Simulation summary

With r²SCAN+SOC, we obtain for p-type transport in GaGeSb in P3̄m1, #164 (remark: The undoped crystal's own electrons and holes change the coefficient by 10 μV/K or more up to 10²⁰ per cm³ at 300 K, up to 10²⁰ at 600 K and up to 10²⁰ at 900 K, and the second set's often at heavier doping and lower temperature too. Those values hang on the overlap, and on giving electrons and holes the same relaxation time. r2SCAN can close a real gap. HSE06 gives these bands no gap) a highest power factor normalised by the relaxation time at 300 K of 4.5 ×10¹⁰ W/(m K² s), a highest power factor normalised by the relaxation time at 600 K of 16 ×10¹⁰ W/(m K² s) and a highest power factor normalised by the relaxation time at 900 K of 32 ×10¹⁰ W/(m K² s).